Simulation summary

Q: What does ωB97X-D3(BJ) give for gaseous ZnEt(OH)⁻ (doublet, anion of: ethyl(hydroxo)zinc) (remark: the ion is at best metastable)?
A: The zinc–carbon distance (centre to ligand) is 2.018 Å, the distance between Zn and O is 1.879 Å and the angle subtended at Zn by C and O is 132 °.

Task: estimate the ωB97X-D3(BJ) result for the bimolecular gas-phase exchange ZnCl<sub>2</sub> + Al(C<sub>2</sub>H<sub>5</sub>)<sub>3</sub> → Zn(C<sub>2</sub>H<sub>5</sub>)Cl + Al(C<sub>2</sub>H<sub>5</sub>)<sub>2</sub>Cl.
Answer: new Zn–C bond length in the first product 1.94 Å, Zn–C Mayer bond order in the first product (new bond) 1.04, Hirshfeld partial charge on the Zn atom of the first product 0.50 e, length of the newly formed Al–Cl bond in the second product 2.11 Å, MBO of the newly formed Al–Cl bond in product 2 1.14 and q(Al) (Hirshfeld, second product) 0.56 e

Task: estimate the ωB97X-D3(BJ) result for gaseous ZnMe(CH2SiMe3) (name: methyl(trimethylsilylmethyl)zinc).
Answer: zinc–carbon distance (centre to ligand) 1.943 Å and angle C-Zn-C 178 °

Task: estimate the ωB97X-D3(BJ) result for gaseous ZnEt(OtBu)⁻ (doublet, anion of: (tert-butoxo)(ethyl)zinc) (remark: the ion is at best metastable).
Answer: zinc–carbon distance (centre to ligand) 2.040 Å, distance between Zn and O 1.917 Å and angle subtended at Zn by C and O 116 °

Task: estimate the PBE0-D3(BJ) result for gaseous ZnMe2(py) (py: pyridine).
Answer: Zn-C bond length (central atom to ligand) 1.955 Å, Zn-N bond length (central atom to ligand) 2.312 Å, intrinsic atomic orbital (IAO) charge of the central Zn atom 1.24 e and Bader charge of the central Zn atom 0.88 e

Q: What does ωB97X-D3(BJ) give for the gas-phase insertion Zn(CH3)2 + SiCl2 → Zn(SiCl2CH3)(CH3)?
A: The Zn–C bond distance (reacting bond, first reactant) is 1.94 Å, the BO_Mayer(Zn–C) of the reacting bond in reactant 1 is 1.01 and the Hirshfeld partial charge on the Zn atom of the first reactant is 0.48 e.

Task: estimate the ωB97X-D3(BJ) result for the reactant-side complex (gas-phase ligand exchange, Pt(CH<sub>2</sub>CHCH<sub>2</sub>)<sub>2</sub> + Zn(C<sub>2</sub>H<sub>5</sub>)<sub>2</sub> → Pt(CH<sub>2</sub>CHCH<sub>2</sub>)(C<sub>2</sub>H<sub>5</sub>) + Zn(CH<sub>2</sub>CHCH<sub>2</sub>)(C<sub>2</sub>H<sub>5</sub>)) (singlet spin state).
Answer: Zn-C bond distance (bond that forms during the reaction) 3.19 Å and Zn-C MBO (bond formed on reaction) 0.03

Task: estimate the ωB97X-D3(BJ) result for gaseous ZnMe(OAc) (name: (acetato)(methyl)zinc).
Answer: zinc–carbon distance (centre to ligand) 1.938 Å, zinc–oxygen distance (centre to ligand) 2.050 Å, angle subtended at Zn by C and O 148 ° and angle O-Zn-O 64 °